First-principles data

one-shot HSE06 on r2SCAN+rVV10 orbitals and geometries run on Pca2_1 ZrO2 (001) slab in vacuum (6 cation layers), polar axis along c, 1×2 supercell (53 Å²) with 2 OH⁻ adsorbed on the positive surface and 2 H⁺ on the negative surface, 2 In substituting for Zr and 1 oxygen vacancy, dopants in the outermost cation layer of the negative polar surface (remark: not checked against measurements; sensitive to the arrangement of H; the k-mesh can miss a band edge) finished: ionization potential (IP) on the positive-polarization side = 7.28 eV, IP (P⁻ surface) = 6.46 eV, EA of the positively polarized surface = 3.10 eV, electron affinity E_vac − EC on the side with negative bound polarization charge = 2.28 eV, theoretical energy band gap (counting any surface states) = 4.2 eV
r2SCAN on HSE06 geometries run on wurtzite GaN in P63mc, Cd on Ga's site, charge 0, spin 1/2, about Cs symmetry, nucleus: N with 3 Ga at 1.94 to 1.95 Å and 1 Cd at 2.26 Å, with the most spin finished: CQ(¹⁴N) = 1.94 MHz, local spin population from Voronoi analysis = 0.365 electrons
HSE06-D3(BJ)//r2SCAN+rVV10 with a ωB97M-V cluster correction run on Ge(111):H (1 H per top Ge), etch step (*Ge)GeBr3 + HF(g) + H2O(g) → *GeH + GeBr3F(g) + H2O(g) (HF breaking the last Ge-Ge back bond, with H2O as the proton's relay), in-plane cell area of 1.25 nm² (remark: r2SCAN+rVV10 missed its lab check on barriers; a lower path may exist) finished: activation barrier relative to the adsorbed reactants = 2.92 eV, ΔE‡ measured from the separated reactants = 2.20 eV, E(TS) − E(adsorbed products) = 2.14 eV
LAK on r2SCAN geometries run on InAlP2 in the P-4m2 structure with 3.12% substitution of In by Cd (3.4×10²⁰ cm⁻³), chemically ordered alloy, periodic neutral impurities, r2SCAN lattice of the undoped host, spin-orbit coupling neglected (remark: not checked against measurements) finished: p/NA = 1